Computed values

[PET-OMAD-S (machine-learned potential)] Ga5In3As8 [Fmm2, orthorhombic], Ge replacing As (next to 4 Ga), 1 out of 16: substitutional energy = 0.9 eV
[r²SCAN+rVV10] Sn2La2Sr [P4/mbm, tetragonal], Sb replacing Sn, 1 out of 12: substitutional energy = -1.0 eV
[r2SCAN meta-GGA] β-Li3TaO4 [C2/c], Ru substituting for Ta, 1 in 4: substitutional energy = 7.3 eV
[r2SCAN meta-GGA] Ga4BP5 [I-4m2, tetragonal], Sb replacing P (site 2 of 3), 1 out of 25: substitutional energy = 0.9 eV
[MACE-MPA-0 (machine-learned potential)] TlNaRb2F6 [Fm-3m, cubic], Sn replacing Tl, 1 out of 4: substitutional energy = -3.2 eV
[r²SCAN+D3(BJ)-ATM] InScN2 [R3m, rhombohedral], O replacing N (site 2 of 8), 1 out of 24 (remark: doubtful: the cell isn't fully relaxed): substitutional energy = -2.7 eV
[r2SCAN meta-GGA] Ti2SiN [P63/mmc, hexagonal], Bi replacing Si, 1 out of 8: substitutional energy = 2.4 eV
[r2SCAN meta-GGA] AgSrSi [I-4m2, tetragonal], Pd replacing Ag, 1 out of 10: substitutional energy = -1.0 eV